Ga2S3 (100) (Imm2), 9.1 Å slab
functional: PBEsol+D3
remark: doubtful: it includes the strain energy of another functional's geometry
surface energy: 0.69 J/m²

AlIn2N3 (P3m1)
functional: DFT (PBE)
calculated widest gap near the Fermi level: 0.261 eV
calculated gap between filled and empty levels: 0.261 eV

ordered Mo0.25W0.75Se2, 2D sheet
functional: PET-MAD-S 1.6+D3(BJ) (machine-learned potential)
remark: doubtful: the cell and its end members may not have kept one structure
energy of mixing from MoSe2 and WSe2 as such sheets: 0.723 meV/atom

SmScCo4 (F-43m)
functional: DFT (PBEsol)
remark: doubtful
net magnetic moment: 0.25 μB per atom

MoSSe (P-6m2), Bi substituting for Mo (next to 6 S), 1 in 8
functional: optB88-vdW
remark: doubtful: it includes the strain energy of another functional's geometry
substitution energy: 5.31 eV

ordered Mg0.5Cd0.25Zn0.25S (P3m1)
functional: DFT (PBE)
calculated band gap: 1.92 eV

rock-salt BaS (110) (Fm-3m), 15.7 Å slab
functional: PBE+D3(BJ)
remark: doubtful: it includes the strain energy of another functional's geometry
surface energy: 0.84 J/m²

ordered Zr0.5Ti0.5O2 (001) (P2/c), 5.1 Å slab
functional: SevenNet-l3i5 (machine-learned potential)
surface energy: 0.89 J/m²

half-Heusler LuNiSb (F-43m), (110) surface, 4.4 Å film
functional: optB88-vdW
ionization potential: 3.59 eV

Cr3Fe4 (C2/m), (100) surface, 12.4 Å film
functional: DFT (PBEsol)
remark: doubtful
surface energy: 3.69 J/m²

ordered Al0.25Ga0.75P (P-43m)
functional: DFT (PBEsol)
bulk modulus: 85 GPa

zinc-blende CTa (110), 8.4 Å slab
functional: PET-OMat-S (machine-learned potential)
surface energy: 2.04 J/m²
expt.: CTa (phase not stated): mean surface energy 1.29 J/m² (1373 K)

Cs, film, in (110) orientation,, film thickness ~8 Å
functional: DFT (PBEsol)
density of states within about 0.2 eV of the Fermi level: 1.190 states/eV per atom

AlGaO4Zn (Imma), In-for-Zn substitution, 1-in-4 replacement
functional: AM05
remark: doubtful
net spin moment of the cell: 0.126 μB
largest spin moment on one atom: 0.036 μB

Hf5N6Zr (C2/m)
functional: r2SCAN meta-GGA
lattice constant a: 13.95 Å
lattice constant b: 3.194 Å
lattice constant c: 6.411 Å
density: 12.76 g/cm³
mean distance to the nearest neighbour: 2.243 Å
β of the conventional cell: 103.3 °

1T-HfS2
functional: PET-OMAD-S+D3(BJ) (machine-learned potential)
volume: 20.3 Å³ per atom